DFT results

Q: What does r2SCAN, Reuss's bound at 300 K give for BaCa2(AsO4)2 (R-3)?
A: The B<sub>R</sub> (300 K, r2SCAN) is 80.2 GPa.

Q: What does r2SCAN, Reuss's bound at 300 K give for NaSrCu intermetallic (P-3m1, #164)?
A: The B<sub>R</sub> (300 K, r2SCAN) is 11.0 GPa.

Q: What does r2SCAN, Reuss's bound at 300 K give for Fe<sub>2</sub>Ni<sub>3</sub> intermetallic (C2/m, #12)?
A: The B<sub>R</sub> (300 K, r2SCAN) is 187.8 GPa.

Q: What does r2SCAN, Reuss's bound at 300 K give for ordered Mg<sub>0.8</sub>Zn<sub>0.2</sub>Se (Cmc2<sub>1</sub>, #36)?
A: The B<sub>R</sub> (300 K, r2SCAN) is 50.9 GPa.

Q: What does r2SCAN, Reuss's bound at 300 K give for half-Heusler FeTeTi?
A: The B<sub>R</sub> (300 K, r2SCAN) is 151.7 GPa.

Q: What does r2SCAN, Reuss's bound at 300 K give for La<sub>4</sub>CoNi intermetallic (P2<sub>1</sub>/m, #11)?
A: The B<sub>R</sub> (300 K, r2SCAN) is 38.1 GPa.

Task: estimate the r2SCAN, Reuss's bound at 300 K result for MgCu2-type lanthanum dialuminide.
Answer: B<sub>R</sub> (300 K, r2SCAN) 67.4 GPa
Experiment gives it a bulk modulus of 69 GPa.

Task: estimate the r2SCAN, Reuss's bound at 300 K result for MnPd<sub>4</sub> intermetallic (I4/m, #87).
Answer: B<sub>R</sub> (300 K, r2SCAN) 155.4 GPa